Simulation summary

| compound | symmetry | functional | remark | result |
|---|---|---|---|---|
| monoclinic Ga₂MnI₄Br₄ | #12 | HSE | - | calculated smallest direct gap 3.41 eV; calculated fundamental gap including spin–orbit effects 3.20 eV |
| triclinic Ni₂CrV₃P₆O₂₄ | #1 | HSE | - | calculated smallest direct gap 1.49 eV |
| monoclinic Sr₂O₂H₂IBr | #8 | HSE | - | calculated smallest direct gap 5.11 eV; calculated fundamental gap including spin–orbit effects 4.94 eV; calculated direct gap E_g,dir with spin-orbit coupling included 4.94 eV |
| Ca5Ti2N6 | P-1 | HSE | - | calculated smallest direct gap 3.03 eV; calculated fundamental gap including spin–orbit effects 2.87 eV |
| orthorhombic perovskite TcSrO₃ | #62 | HSE | - | calculated smallest direct gap 2.71 eV |
| monoclinic Ba₄GeBr₄ | #12 | HSE | - | calculated smallest direct gap 1.07 eV; calculated fundamental gap including spin–orbit effects 1.00 eV |
| LiBaScBr6 | P-31c | HSE | - | calculated smallest direct gap 4.75 eV; calculated fundamental gap including spin–orbit effects 4.58 eV; calculated direct gap E_g,dir with spin-orbit coupling included 4.58 eV |
| orthorhombic ZrSm₂S₅ | #62 | HSE | 4f levels left out | calculated smallest direct gap 1.88 eV |
| orthorhombic BeHI | #36 | r2SCAN+rVV10 | - | calculated smallest direct gap 4.62 eV; calculated fundamental gap including spin–orbit effects 4.23 eV |
| orthorhombic LS2 | #60 | HSE | - | calculated smallest direct gap 7.41 eV; calculated fundamental gap including spin–orbit effects 7.27 eV |
| triclinic C₇H₁₂O₄ | #2 | r2SCAN+rVV10 | - | calculated smallest direct gap 4.28 eV |
| trigonal ScSrLiBr₆ | #163 | r2SCAN+rVV10 | - | calculated smallest direct gap 3.64 eV |
| SiBPN4 | R3 | HSE | - | calculated smallest direct gap 6.08 eV; calculated fundamental gap including spin–orbit effects 5.63 eV |
| monoclinic TiScLa₂S₆ | #14 | HSE | - | calculated smallest direct gap 1.94 eV |
| orthorhombic Zn₂MgS₃ | #44 | HSE | - | calculated smallest direct gap 3.70 eV; calculated fundamental gap including spin–orbit effects 3.68 eV |
| orthorhombic PaCuPb₂S₅ | #36 | HSE | - | calculated smallest direct gap 1.98 eV; calculated fundamental gap including spin–orbit effects 1.44 eV; calculated direct gap E_g,dir with spin-orbit coupling included 1.67 eV |